Simulation summary

DFT-r2SCAN gives a substitutional C impurity at the O site in alpha-quartz silica (charge state -2) an atoms-in-molecules (AIM) charge of one silicon atom 4.5 Å from the defect's center of 3.17 e.